Computed values

magnesium metagermanate [P21/m] by DFT (LDA) -> formation energy -2.40 eV/atom [experiment: MgGeO3 (phase not stated): formation enthalpy -1208.3 kJ/mol, or -2.5046 eV/atom (298 K)]
VTl2F4 [I4/mmm], +2.4% biaxial strain in the (001) plane, other dimensions held by DFT-HSE06 -> magnetic moment 0.43 μB/atom
WZr2TiN4 [Pmm2] by DFT-HSE06 -> volume 10.6 Å³/atom
Mg6InSn [P4/mmm] by DFT-PBEsol -> resistivity at 300 K 7.8 μΩ cm
PtAl4Si [P4/mmm] by PET-OMat-S (machine-learned potential) -> volume 17.7 Å³/atom
Rb2K2BeAs2 [R-3m] by HISS -> elastic constant C44 2.44 GPa, highest zone-centre vibration of the computed cell 801.8 cm⁻¹, Poisson's ratio (Hill average) 0.340, longitudinal speed of sound in a polycrystal 3.030 km/s, transverse speed of sound in a polycrystal 1.494 km/s, elastic Debye temperature 150.2 K
SrLa [P-6m2] by DFT (LDA) -> density of states within about 0.2 eV of the Fermi level 1.675 states/eV per atom, mean Fermi velocity 2.334 10⁵ m/s
MgNbPt2 [P4/mmm] by DFT (LDA) -> volume 15.2 Å³/atom
SrPb2Br5Cl [Cm] by MS1 -> calculated band gap 3.75 eV
Ga6P2As3Sb [P3m1], on the lattice of Al6P2As3Sb by DFT-r2SCAN -> mean distance to the nearest neighbour 2.436 Å, mean distance from the Ga site to its 4 nearest neighbours 2.467 Å
ordered Ba0.5Ca0.5N6 [Pm] by DFT-PBEsol (remark: doubtful) -> hole mass (harmonic mean over directions) 5.249 m_e
Cu3Ag [Cmmm] by DFT-r2SCAN -> density 9.531 g/cm³, mean distance to the nearest neighbour 2.630 Å, lattice constant a 5.311 Å, lattice constant b 7.350 Å, lattice constant c 2.665 Å, mean distance from the Cu site to its 12 nearest neighbours 2.640 Å